{"formula": "(100)-oriented orthorhombic CuFrO2 surface", "sg": "Cmcm", "case": "8.2 Å film", "xc": "r2SCAN+D4", "electron affinity χ [eV]": 2.8}
{"formula": "(100)-oriented tetragonal Br7Mn2Rb3 surface", "sg": "I4/mmm", "case": "7.9 Å film", "xc": "r2SCAN", "remark": "not the ground state", "electron affinity χ [eV]": 2.8}
{"formula": "(11-20)-oriented rhombohedral AlAs2Ga4P3 surface", "sg": "R3m", "case": "3.9 Å film", "xc": "optB88-vdW", "electron affinity χ [eV]": 3.9}
{"formula": "(010)-oriented monoclinic BaC2CaO6 surface", "sg": "P21/m", "case": "7.8 Å film", "xc": "HISS", "electron affinity χ [eV]": 1.1}